{"formula": "α-cristobalite SiO2(101) slab bearing 4.9 single silanols (≡Si-OH) per square nanometer of surface", "case": "band of the Si-O stretch of OH bonded to Si (mixed with the motion of the slab's own bonds; the higher in wavenumber of 2 such; 2 modes per cell) at the reacting site before the step O-HfCl3* + MeNH2 → O-HfCl2(NHMe)* + HCl (earlier: HfCl4 binds at O-H and loses Cl as HCl), 1.6 nm² cell", "xc": "r2SCAN+rVV10", "remark": "such values missed their lab check in r2SCAN+rVV10", "min. harmonic freq. in the band [cm-1]": 967, "ν̃_harm of the band's highest-wavenumber component [cm-1]": 988, "harmonic vibrational frequency for an electric field normal to the surface [cm-1]": 973, "infrared absorption wavenumber (harmonic approx., in-plane field) [cm-1]": 984}
{"formula": "Me2NH/IrO2(110) (clean surface)", "case": "coverage 0.83 per nm², intact", "xc": "rev-vdW-DF2", "remark": "the same calculation in r2SCAN+rVV10 missed its lab check; the thin slab distorts", "adsorption energy E_ads (negative = exothermic) [eV]": -2.88}
{"formula": "H⁻ formation from gaseous SbH2(NiPr2) by electron-induced ion-pair dissociation, leaving SbH(NiPr2)⁺", "xc": "CCSD(T)//ωB97X-D3(BJ)", "remark": "not checked against measurements", "0 K thermochemical limit for the reaction [eV]": 8.25}
{"formula": "single Cu adatom on Al(111) with Ni in a quarter of its top layer", "xc": "PBEsol", "remark": "the same calculation in r2SCAN+rVV10 missed its lab check on metal adatoms; the adatom is metastable, as it's lower once it enters or rearranges the surface; the clean slab's structure differs between functionals; the added element's arrangement is assumed", "adatom adsorption energy E_ads (gas-phase atom as zero, negative if bound) [eV]": -4.707}
{"formula": "hydroxyl-terminated monoclinic HfO2(-111) with 2.3 terminal and 2.3 bridged OH per nm²", "case": "band of the bend of OH bonded to Hf and Mo (the higher in wavenumber of 2 such; one mode per cell) at the reacting site after the step O-MoF5* + H2O → O-MoF4(OH)* + HF (earlier: MoF6 binds at O-H and loses F as HF), 1.3 nm² cell", "xc": "rev-vdW-DF2", "remark": "not checked against measurements; other bonds also changed, which the equation doesn't show; the product may have lower forms", "IIR per cell (E ⊥ surface) [km/mol]": 26}
{"formula": "clean anatase TiO2(101) surface", "case": "surface Ti atom (bonded to 5 O, and to Cl of the adsorbate; 0.8 Å below the adsorbate-free surface's top heavy atom; one of 2 alike) beside intact adsorbed SiHCl3, coverage 0.86 per nm²", "xc": "HSE06 ΔSCF on r2SCAN+rVV10 geometries", "remark": "its lab check passed, but had no case like this; at best metastable, as a reacted form is lower; less sure for a transition metal in a compound", "Ti 2p3/2 binding energy shift relative to the substrate peak [eV]": -0.17}
{"formula": "cubic Ta", "sg": "Im-3m", "case": "La solute", "xc": "optB86b-vdW on r2SCAN geometries", "remark": "the same calculation in r2SCAN missed its lab check on differences between solutes", "equilibrium activation enthalpy of vacancy-assisted diffusion, with its most stable site as the zero of energy [eV]": 3.28}
{"formula": "amorphous In-Ga-Zn-O (In:Ga:Zn = 2:3:1)", "case": "Ga atom (bonded to 4 O; 3.68 Å from the defect) at an O vacancy with one H 3.0 Å away (charge -1; as H on metal; the missing O was bonded to 2 Ga and 1 Zn; the metals nearest to the vacant site are Zn at 1.8 Å, In at 2.0 Å, In at 2.5 Å, Ga at 3.3 Å and Ga at 3.5 Å)", "xc": "HSE06 on r2SCAN geometries", "remark": "such values missed their lab check; a learned potential made the glass; metals trap two of the electrons, and in HSE06 such forms are almost never as stable as charge +1; includes a lasting rearrangement of the glass", "⁷¹Ga C_Q [MHz]": -17.2}
{"formula": "amorphous In-Ga-Zn-O (In:Ga:Zn = 2:1:2)", "case": "O atom (of a hydroxyl; neighbours Zn at 2.07 Å (which has 4 O), In at 2.27 Å (6 O), In at 2.37 Å (6 O); H at 0.970 Å; 0.97 Å from the defect) at interstitial H (charge +1; as a hydroxyl; nearest metals Zn at 2.4 Å, In at 2.7 Å, In at 2.7 Å, In at 2.8 Å and Zn at 2.9 Å)", "xc": "r2SCAN with a full core hole", "remark": "such values missed their lab check; a learned potential made the glass", "O K-edge XANES onset shift (same atom, with defect minus without) [eV]": 1.78, "O K-edge XAS centroid shift vs. the same atom in the defect-free structure [eV]": 0.83}
{"formula": "OH on Mo(110) in the presence of preadsorbed acac (2.3 ligands/nm²)", "case": "1.75 nm² cell, acac: acetylacetonate", "xc": "rev-vdW-DF2", "remark": "this method missed its lab check on clean surfaces; the layer rearranges into a lower form than its reference", "formation energy w.r.t. H2O(g) + H2(g) [eV]": -1.23}
{"formula": "first-order saddle point on the gas-phase protolysis pathway from Ni(CH2CHCH2)2 + HBr to Ni(CH2CHCH2)Br + CH3CHCH2", "case": "singlet path", "xc": "ωB97X-D3(BJ)", "r(Ni–C) for the bond being broken [Å]": 1.97, "MBO of the breaking Ni–C bond": 1.66, "r(H–Br) for the bond being broken [Å]": 1.66, "MBO of the breaking H–Br bond": 0.52, "interatomic distance R(Ni-Br) of the incipient bond [Å]": 2.60, "Mayer bond order of the forming Ni-Br bond": 0.40}
{"formula": "clean Cu(110)", "case": "O atom (in CO; bonded to C) of the adsorbed product of the step CoCp(CO)2 → Co(C5H5)(CO)* + CO*, coverage 0.93 per nm²", "xc": "RPBE ΔSCF on r2SCAN+rVV10 geometries", "remark": "its lab check passed, but had no case like this; the product may have lower forms", "EB(O 1s) (EF = 0, calibrated to one experimental line) [eV]": 532.82}